DFT-PBEsol predicts that Al<sub>2</sub>PdTi<sub>3</sub> (#65) has an elastic Debye temperature of 422.8 K.

DFT (r2SCAN) predicts that Rh<sub>2</sub>MgCa<sub>2</sub> (#12) has an elastic Debye temperature of 293.8 K.

MACE-MPA-0 (machine-learned potential) gives Cu<sub>3</sub>MgO<sub>4</sub> (#221) an elastic Debye temperature of 427.1 K.

DFT (LDA) predicts that MgCs<sub>2</sub>Br<sub>2</sub>Cl<sub>2</sub> (#139) has an elastic Debye temperature of 160.4 K and an energy of mixing from Cs2MgCl4 and Cs2MgBr4 in the I4/mmm structure of -19.92 meV/atom.

DFT (r2SCAN) gives ZnNi<sub>2</sub>La<sub>2</sub> (#12) an elastic Debye temperature of 200.4 K.

PET-OMat-S+D3(BJ) (machine-learned potential) gives AgSrSbSe<sub>3</sub> (#11) an elastic Debye temperature of 201.8 K.

DFT-PBEsol gives Mo<sub>2</sub>V (#11) an elastic Debye temperature of 459.6 K.

DFT-PBEsol gives SnNiAuIn (#12) an elastic Debye temperature of 229.0 K.